First-principles data

LaSnSe (P4/nmm, #129), neutral lanthanum vacancy defect (VLa), 24-atom cell, from the pure elements by PET-MAD-S 1.6 (machine-learned potential) → E_f 5.43 eV
Ba5SSe4 (Immm), (100) surface, 6.9 Å film by HSE06 → calculated VBM–CBM gap 1.90 eV
AgInSe2 (Pna21), (010) surface, 4.3 Å film by PBEsol+D3 (remark: doubtful: it includes the strain energy of another functional's geometry) → γ_surf 0.51 J/m2
MgZr2Ir3 (P4/mmm, #123), (101) face, 12.4 Å film by r2SCAN → E_vac − E_F 3.57 eV
ScZrRuAg (P4mm, #99), (110) face, 9.0 Å film by vdW-DF3-opt1 → E_vac − E_F 4.07 eV
Zn3S2Te (P6_3mc, #186), selenium-for-tellurium substitution (SeTe), 1 in 6 by HSE06 → calculated widest DOS gap near the Fermi level E_F 1.238 eV, calculated energy gap between occupied and unoccupied states 1.238 eV
scheelite-type ScVO4 (I41/a), Nb substituting for Sc, 1 in 8 by r2SCAN → substitutional energy 2.64 eV
Co4PtAl5 (P4/mmm, #123) by PBEsol+DMFT → largest screened d-shell local moment in the paramagnetic phase 0.150 Bohr magnetons, largest unscreened (instantaneous) d-shell local moment 1.318 Bohr magnetons, quasiparticle mass enhancement 1.329
CdI2-type TiTe2, scandium-for-titanium substitution (ScTi), 1 in 9 by HSE06+D3(BJ) (remark: doubtful: it includes the strain energy of another functional's geometry) → substitutional energy -1.06 eV
CsRbTeSe (P3m1, #156), neutral selenium vacancy defect (VSe), 36-atom cell by HSE06 → calculated widest DOS gap near the Fermi level E_F 1.539 eV, calculated energy gap between occupied and unoccupied states 1.539 eV
La6Ag5Al (Cmmm, #65), (010) face, 8.0 Å film by HSE06 → calculated VBM–CBM gap 0.00 eV
HfRhGe (P31m, #157), gallium-for-germanium substitution (GaGe) (next to 3 Hf and 6 Rh), 1 in 9 by HSE06 → substitutional energy 0.10 eV
Sn8Ge3Si5 (Pm), In substituting for Sn (site 7 of 8), 1 in 16 by PBEsol → near-Fermi-level density of states (DOS, window half-width ≈ 0.4 eV) 0.150 states/eV per atom
SrCrNiP2 (I-4m2, #119), neutral strontium vacancy defect (VSr), 25-atom cell by r2SCAN → near-Fermi-level density of states (DOS, window half-width ≈ 0.4 eV) 0.306 states/eV per atom, spin polarization ratio near the Fermi energy 54.46 %, total spin moment per cell 7.996 Bohr magnetons, maximum local spin moment 2.212 Bohr magnetons
CaHfNi2 (P4/mmm, #123), (110) face, 4.5 Å film by r2SCAN → near-Fermi-level density of states (DOS, window half-width ≈ 0.2 eV) 0.736 states/eV per atom
AuSn5P4 (I4/mmm), (100) surface, 3.9 Å film by PBEsol → γ_surf 0.53 J/m2
FeCoSi, (010)-oriented slab, about 7 Å thick by PBEsol → E_vac − E_F 4.96 eV
SrAgBi (P4/nmm, #129), (001) face, 15.0 Å film by TASK → calculated minimum vertical band gap 0.385 eV
Tl4C2Se5S (P1, #1) by r2SCAN → formation energy -0.04 eV per atom
Rb2CaAgF6 (P4/mmm, #123), neutral rubidium vacancy defect (VRb), 30-atom cell by LDA → near-Fermi-level density of states (DOS, window half-width ≈ 0.4 eV) 0.233 states/eV per atom
Sr2Ca2SbBiO (I4mm, #107) by PBEsol → average electron effective mass 0.16 m₀
SnAsSe3 (R3m, #160), two-dimensional (2D) nanosheet, 1 layer by r2SCAN+D3(BJ) → formation energy -0.17 eV per atom
Mo2GaC MAX phase, tantalum-for-molybdenum substitution (TaMo), 1 in 16 by PET-OMat-S (machine-learned potential) → substitutional energy -0.82 eV
γ-CsPbI3 (Pnma, #62), (010) face, 9.5 Å film by HSE06 → γ_surf 0.12 J/m2
Pb8Hf4Ti4SeO23 (P1, #1) by HSE06 → a 7.765 angstrom, unit cell dimension b 9.204 angstrom, lattice constant c 9.956 angstrom
HfIrAl2 (Cmcm, #63), gold-for-iridium substitution (AuIr), 1 in 8 by MS1 (remark: doubtful: it includes the strain energy of another functional's geometry) → substitutional energy 0.36 eV
SrHfO3 (R-3c, #167), antimony-for-hafnium substitution (SbHf), 1 in 6 by PBEsol → total spin moment per cell 1 Bohr magnetons, maximum local spin moment 0.211 Bohr magnetons
Hf3S4SeTe (Cm, #8) by r2SCAN+D3(BJ)-ATM → calculated minimum vertical band gap 0.606 eV
Al4Ti3C6 (R-3m), Hf substituting for Ti (site 2 of 2), 1 in 12 by r2SCAN → substitutional energy -0.33 eV
ZrAgAl (P63/mmc) by r2SCAN+SOC → near-Fermi-level density of states (DOS, window half-width ≈ 0.4 eV) 0.718 states/eV per atom
CuNi2Au3Ag3In6 (R3, #146) by GAM (remark: doubtful: it includes the strain energy of another functional's geometry) → mixing energy relative to NiAuAgIn2 and CuAuAgIn2 in the P3m1 structure -2.245 meV per atom
Mg8N4HF3 (R-3m, #166) by r2SCAN → formation energy -1.63 eV per atom